Computed values

Within r2SCAN+rVV10, Mo<sub>2</sub>Se<sub>5</sub> (C2/m) is found to have a ρ of 6.37 g/cm³, an energy relative to competing phases of 20 meV per atom and a crystal binding energy relative to isolated atoms of 4.27 eV/atom. Within r2SCAN meta-GGA, Ca2Cu5N3 (P21/m) is found to have a ρ of 5.57 g/cm³, an energy relative to competing phases of 67 meV per atom, a crystal binding energy relative to isolated atoms of 4.13 eV/atom and a DOS at E<sub>F</sub> of 0.30 per eV per atom. Within r2SCAN meta-GGA, TaNbIr<sub>8</sub> (Amm2) is found to have a ρ of 20.43 g/cm³, an energy relative to competing phases of 28 meV per atom, a crystal binding energy relative to isolated atoms of 7.69 eV/atom and a DOS at E<sub>F</sub> of 0.42 per eV per atom. Y2Co2Pd (I4/mmm) was studied in r2SCAN meta-GGA, where its ρ equals 6.94 g/cm³, its energy relative to competing phases equals 243 meV per atom, its crystal binding energy relative to isolated atoms equals 4.56 eV/atom and its DOS at E<sub>F</sub> equals 0.67 per eV per atom. scandium monoboride (R-3m) was studied in r2SCAN meta-GGA, where its ρ equals 3.38 g/cm³, its energy relative to competing phases equals 24 meV per atom, its crystal binding energy relative to isolated atoms equals 5.76 eV/atom and its DOS at E<sub>F</sub> equals 0.44 per eV per atom. Ta<sub>3</sub>Fe<sub>2</sub>Si (C2/m) was studied in r2SCAN meta-GGA, where its ρ equals 13.08 g/cm³, its energy relative to competing phases equals 21 meV per atom, its crystal binding energy relative to isolated atoms equals 6.65 eV/atom and its DOS at E<sub>F</sub> equals 0.50 per eV per atom. VNi<sub>3</sub>P<sub>3</sub> (C2/c) was studied in r2SCAN+rVV10, where its ρ equals 6.33 g/cm³, its energy relative to competing phases equals 61 meV per atom, its crystal binding energy relative to isolated atoms equals 4.92 eV/atom and its DOS at E<sub>F</sub> equals 0.41 per eV per atom. CaBi2ZrS6 (Fdd2) was studied in r2SCAN meta-GGA, where its ρ equals 4.56 g/cm³, its energy relative to competing phases equals 32 meV per atom and its crystal binding energy relative to isolated atoms equals 4.22 eV/atom. SrLa<sub>3</sub>SbSe<sub>4</sub> (P2/m) was studied in r2SCAN meta-GGA, where its ρ equals 5.03 g/cm³, its energy relative to competing phases equals 74 meV per atom and its crystal binding energy relative to isolated atoms equals 5.02 eV/atom. Within r2SCAN meta-GGA, V<sub>2</sub>Tc<sub>8</sub>Mn<sub>6</sub>Ru<sub>8</sub>AlSi<sub>7</sub> (Fm-3m) is found to have a ρ of 9.05 g/cm³, an energy relative to competing phases of -1 meV per atom, a crystal binding energy relative to isolated atoms of 5.71 eV/atom and a DOS at E<sub>F</sub> of 0.29 per eV per atom. Within r2SCAN meta-GGA, Zr<sub>2</sub>Fe<sub>2</sub>In (Cmmm) is found to have a ρ of 7.44 g/cm³, an energy relative to competing phases of 128 meV per atom, a crystal binding energy relative to isolated atoms of 4.79 eV/atom and a DOS at E<sub>F</sub> of 0.58 per eV per atom. Within r2SCAN meta-GGA, Mn2TeO6 (Pbcn) is found to have a ρ of 5.78 g/cm³, a crystal binding energy relative to isolated atoms of 4.43 eV/atom and a DOS at E<sub>F</sub> of 0.185 per eV per atom. As measured, Mn2TeO6 (trirutile, P42/mnm) has a density of 5.69 g/cm³ (powder, 293 K, pycnometry).